Calculated properties

| Crystal | Space group | Case | experiment | Functional | Remark | Surface energy [J/m2] |
|---|---|---|---|---|---|---|
| strontium silver cobalt arsenide SrAgCoAs2 | #129 | (1 0 0)-oriented surface, film 4.4 angstroms in thickness | - | PBE | - | 0.70 |
| wurtzite cadmium(II) telluride (10-10) surface | #186 | film 4.0 angstroms in thickness | - | PBEsol | doubtful: it includes the strain energy of another functional's geometry | 0.29 |
| dhcp copper (0001) surface | - | film 18.7 angstroms in thickness | Cu (Fm-3m): mean surface energy = 1.725 J/m² (crystal-vapor) | MS2 | doubtful: it includes the strain energy of another functional's geometry | 1.68 |
| GeS2 | P3221 | (0001) surface, 9.2 Å film | - | r2SCAN | doubtful: it includes the strain energy of another functional's geometry | 0.60 |
| NbTaAsP (0 1 0) surface | #7 | film 14.5 angstroms in thickness | - | PET-MAD-S 1.6 (machine-learned potential) | - | 1.94 |
| TiWO5 | Pmn21 | (100) surface, 5.7 Å film | - | r2SCAN | doubtful: it includes the strain energy of another functional's geometry | 0.74 |
| W6C5 | C2/m | (010) surface, 4.6 Å film | - | PBEsol | - | 3.11 |
| delta-tungsten mononitride (11-20) surface | - | film 7.1 angstroms in thickness | - | PBEsol | - | 2.13 |
| SrIn2P2 | P63/mmc | (11-20) surface, 4.1 Å film | - | PBE | doubtful: it includes the strain energy of another functional's geometry | 0.63 |
| NaCuO2 | C2/m | (010) surface, 6.9 Å film | - | WC | doubtful: it includes the strain energy of another functional's geometry | 1.71 |
| lanthanum palladium antimonide LaPd2Sb2 | #129 | (1 0 0)-oriented surface, film 7.0 angstroms in thickness | - | PBEsol | - | 0.94 |
| BaSnS2 | P21/c | (010) surface, 6.2 Å film | - | r2SCAN | - | 0.24 |
| indium gallium antimonide In2GaSb3 | #156 | (11-20)-oriented surface, film 6.8 angstroms in thickness | - | LDA | doubtful: it includes the strain energy of another functional's geometry | 0.59 |
| hafnium tin oxide HfSnO4 | #14 | (0 1 0)-oriented surface, film 9.6 angstroms in thickness | - | PBE | doubtful: it includes the strain energy of another functional's geometry | 1.22 |
| lanthanum cobalt ruthenium oxide La2CoRuO6 | #14 | (0 1 0)-oriented surface, film 8.6 angstroms in thickness | - | PW91 | doubtful: it includes the strain energy of another functional's geometry | 1.24 |
| MgNi2Sn | Fm-3m | (110) surface, 4.4 Å film | - | revPBE | doubtful: it includes the strain energy of another functional's geometry | 0.82 |
| zirconium titanium niobium nitride ZrTiNbN3 | #44 | (0 1 0)-oriented surface, film 6.6 angstroms in thickness | - | PET-OMAD-S (machine-learned potential) | - | 1.22 |
| Te | P3121 | (0001) surface, 10.0 Å film | - | r2SCAN+D3(BJ) | doubtful: it includes the strain energy of another functional's geometry | 0.49 |
| low cristobalite (silicon(IV) oxide) | - | (0 0 1)-oriented surface, film 8.8 angstroms in thickness | SiO2 (phase not stated): mean surface energy = 0.307 J/m² (silica) | Vashishta (force field) | - | 0.32 |
| CuPt-ordered GaP0.5As0.5 (11-20) surface | #160 | film 7.8 angstroms in thickness | - | PW91 | doubtful: it includes the strain energy of another functional's geometry | 0.66 |
| magnesium monoxide (1 1 0) surface | #225 | film 7.4 angstroms in thickness | MgO (Fm-3m): mean surface energy = 1.15 J/m² (surface enthalpy, heat of solution) | rev-vdW-DF2 | - | 2.60 |
| trisilver tetroxide (0 1 0) surface | #14 | film 9.2 angstroms in thickness | - | PBE | doubtful: it includes the strain energy of another functional's geometry | 0.88 |
| orthorhombic MgGeN2 | Pna21 | (100) surface, 13.7 Å film | - | PBE | doubtful: it includes the strain energy of another functional's geometry | 1.64 |
| vacancy-ordered double perovskite Cs2SnCl6 | Fm-3m | (111) surface, 6.2 Å film | - | MACE-MPA-0 (machine-learned potential) | - | 0.08 |